Computed values

Q: What does r2SCAN meta-GGA give for Na3Mn2NpSe6 (C2/m)?
A: The average volume per atom is 23.4 Å3/atom.

Task: estimate the r2SCAN+rVV10 result for orthorhombic C4H6N2O3 (P212121, orthorhombic).
Answer: VB1–VB2 splitting 0.00 eV

Q: What does r2SCAN meta-GGA give for monoclinic Cu2Mg2SbAs (Pm, monoclinic)?
A: The Cu–As nearest-neighbor distance is 2.53 angstrom, the Mg–Cu nearest-neighbor distance is 2.54 angstrom and the Cu–Sb nearest-neighbor distance is 2.63 angstrom.

Task: estimate the r2SCAN meta-GGA result for Hf2Mo4Ga3C3 (C2/c).
Answer: E_form -0.43 eV per atom